- gaseous AlF2(CH3): HSE06-D3(BJ)//r²SCAN+rVV10 (remark: only r2SCAN+rVV10 has a lab check's verdict) dimerization energy per dimer, negative if bound -1.99 eV
- gaseous InF2I: HSE06-D3(BJ)//r²SCAN+rVV10 (remark: only r2SCAN+rVV10 has a lab check's verdict) dimerization energy per dimer, negative if bound -1.96 eV